DFT results

| compound | case | functional | remark | stable charge with the Fermi level at the VBM of 4H-SiC [e] | stable charge with the Fermi level at the CBM of 4H-SiC [e] |
|---|---|---|---|---|---|
| N on C's site with added H near the interface of nitrided SiO2 on the polar faces of 4H-SiC | 1.4 Å into the 4H-SiC from interface 1, the Si face, (0001), of 4H-SiC against nitrided SiO2 | r²SCAN | one site in one model; shallow levels aren't counted; its depth differs with its charge | 2 | 0.00 |